Computed values

- Ba2HfTe4 (P21/m), Sc substituting for Hf, 1 in 4: DFT-PBEsol (remark: doubtful) energy of substitution -0.32 eV
- Cu₅Pt₃ (Cmmm, #65), neutral Pt vacancy (V_Pt) (next to 10 Cu and 2 Pt), supercell size: 32 atoms, chemical potential limit: Pt-rich: DFT (r2SCAN) energy of formation 1.64 eV
- PdRh₅Se₈ (F222, #22), substitutional S on the Se site (S_Se) (next to 1 Pd and 3 Rh), sublattice concentration 1/16: SevenNet-0 (machine-learned potential) (remark: doubtful) energy of substitution -0.06 eV
- C₂TiV₂, slab cut parallel to the (112̄0) plane, slab thickness of about 7 Å, surface indexed in the ordered cell: HISS calculated band gap 0.00 eV
- Ba₃Cs₂Cu₂S₁₀Sb₂ (P1̄, #2): DFT (LDA) calculated widest gap in the density of states around E_F 1.311 eV, calculated E_LUMO − E_HOMO 1.311 eV
- MgSnSr (Pnma, #62), (100) face, film thickness 8.1 Å: hybrid DFT (HSE06) electron affinity χ 4.06 eV
- KCuO2 (Cmcm), (100) surface, 6.7 Å film: r²SCAN+D3(BJ)-ATM γ_surf 0.39 J m-2
- AlAu (Pnma, #62), (010) face, film thickness 8.8 Å: LDA+SOC γ_surf 1.45 J m-2
- Zr2PdAl2 (P4/mbm): HSE12 calculated band gap 0.00 eV
- ScZrP2 (P4/mmm), Sb substituting for P (next to 2 Sc and 4 Zr), 1 in 16: DFT (r2SCAN) lattice parameter along the a axis 3.780 Å, c 5.320 Å, average distance from the impurity site to the 6 nearest atoms 2.816 Å, change in cell volume per atom 2.228 %
- La₂PdPt₃Sn₂ (P3m1, #156), (112̄0) face, film thickness 4.6 Å: MACE-MPA-0 (machine-learned potential) γ_surf 0.86 J m-2
- Ba₂MnOS₅U (I4mm, #107): DFT-PBEsol volume 22.3 Å^3/atom
- Nb₃TaW₄ (I4mm, #107): DFT-PBEsol density of states within about 0.4 eV of the Fermi energy 0.656 states/eV per atom, enthalpy of mixing ΔH_mix from the P4/nmm end members NbW and TaW -0.181 meV per atom
- Li2TiF6 (P-31m): DFT-PBEsol Hill-averaged shear modulus G_H 40.92 GPa, Young's modulus (Voigt–Reuss–Hill average) 101.1 GPa, elastic modulus C11 107.4 GPa, elastic modulus C12 31.52 GPa, elastic modulus C13 42.50 GPa, elastic modulus C33 131.2 GPa
- BrFRb (I4/mmm, #139): DFT-PBEsol bulk modulus B 22 GPa
- Ba₂CaSr (R3m, #160), (112̄0) face, film thickness 4.2 Å: r²SCAN+SOC (remark: doubtful: it includes the strain energy of another functional's geometry) γ_surf 0.39 J m-2